r²SCAN run on amorphous InGaZnO4 of low density (4.75 g/cm³), O atom (bonded to 2 Ga; to 3 Ga without the defect; 3.15 Å from the defect) at an O vacancy (charge +2; the missing O was bonded to 1 Ga and 2 Zn; nearest metals Ga at 2.5 Å, Zn at 2.8 Å, Zn at 2.9 Å, In at 3.0 Å and Ga at 3.7 Å) (remark: such values missed their lab check; a learned potential made the glass) finished: ¹⁷O NMR quadrupolar coupling parameter C_Q = -6.79 MHz, EFG asymmetry parameter η = 0.29